Simulation summary

formula & space group & case & theory & result \\
\hline
CuNiMg₂GeP & Pmm2, No. 25 & (011) surface, spin-unpolarized & PBEsol & specific surface energy 1.14 J/m2 \\
ZnMnS2 & I-42d & - & HSE06 & calculated direct gap Eg^dir 3.59 eV; density ρ 3.64 g/cm3; E_hull (compound itself excluded from the hull) 9 meV/atom \\
InWO4 & C2/m & - & r²SCAN+U & bulk modulus K 216 GPa \\
AlCr₆Si₂B₆ & Cmmm, No. 65 & spin-orbit: if heavy & r²SCAN & ρph(300 K) along the best-conducting direction (r2SCAN, SOC-corrected where applicable) 7.73 μΩ-cm; ratio of worst-direction to best-direction resistivity in r2SCAN, after any SOC correction 4.99; Ziman resistivity ρe-ph at T = 77 K (r²SCAN plus SOC correction, if any) 0.74 μΩ-cm; r2SCAN phonon-limited temperature coefficient of resistivity α at 300 K with any correction for spin-orbit coupling 0.493 % per K; electron Drude lifetime τD at T = 300 K from r2SCAN, with spin–orbit correction if any 39.7 fs; plasma frequency (r2SCAN, with any SOC correction) 2.75 eV \\